Computed values

Task: estimate the HSE06 result for YFe2SiGe (space group I4mm) (remark: doubtful: it relaxed to a cell whose proportions differ from the given one's by over 8%).
Answer: DOS within ~0.4 eV of EF 0.270 states/eV per atom, spin polarization near EF -30.02 %, maximum phonon frequency at Γ (simulation cell) 392.7 1/cm, max. atomic spin moment ms 3.094 μB and formation energy referenced to the I4/mmm phases of YFe2Ge2 and YFe2Si2 -190.5 meV/atom

Q: What does r²SCAN+D3(BJ)-ATM give for K2NaBi (space group P63/mmc)?
A: The effective mass of electrons is 0.10 m_e.

Q: What does PBEsol give for HfTi2Pt4Bi4 (space group I-42m)?
A: The effective mass of electrons is 0.28 m_e.

Q: What does PBEsol+SOC give for rhombohedral BiFeO3 (space group R3c) (-0.5% uniaxial strain along [0001])?
A: The computed lowest direct band-gap energy E_dir is 0.812 eV.

Task: estimate the r2SCAN result for MgZn2SeTe2 (space group P3m1).
Answer: lowest Γ-point phonon frequency excluding acoustic modes (imaginary reported as negative) 36.49 1/cm, Tr(κL)/3 at room temperature 6.800 W/(m·K), κph(300 K) perpendicular to the c axis 7.014 W/(m·K), lattice thermal conductivity parallel to c (300 K) 6.372 W/(m·K) and average lattice thermal conductivity of the isotopically pure crystal at room temperature 7.053 W/(m·K)

Task: estimate the r2SCAN result for kotulskite (PdTe) (ε_biax = -1.2% in the (10-10) plane) (remark: without LO-TO splitting).
Answer: highest Γ-point phonon frequency 179 1/cm

Q: What does PBEsol give for YCu2Sn (space group Fm-3m)?
A: The bulk modulus B0 is 100 GPa.

As measured, Ag (Fm-3m) has a resistivity of 1.62 μΩ cm (300 K, conductivity).
Task: estimate the r2SCAN result for Ag (space group R-3m).
Answer: ρ(300 K) 2 micro-ohm cm

Task: estimate the r2SCAN result for Cu3In3SeS5 (space group P31m).
Answer: formation energy -0.6 eV per atom

Task: estimate the PBEsol result for Zn5Hg2S6Se (space group Imm2).
Answer: volume per atom 21 Å³/atom

Q: What does PET-OMAD-S (machine-learned potential) give for SnGeSi (space group P-3m1) (ε_biax = +1.5% in the (0001) plane)?
A: The volume per atom is 26 Å³/atom.

Task: estimate the r²SCAN+rVV10 result for Cd3Zn3Te5Se (space group Cm).
Answer: mean Cd-site bond distance (CN = 4) 2.818 angstrom